DFT results

With RPBE//rev-vdW-DF2, we obtain for CHC(a) → C2(a) + H(a) on the Ir(111) facet an activation barrier from the adsorbed reactant of 1.52 eV.